| Formula | Space group | Functional | E_form [eV atom⁻¹] |
|---|---|---|---|
| ordered Ga0.5Al0.5P | P-4m2 | r2SCAN+rVV10 | -0.62 |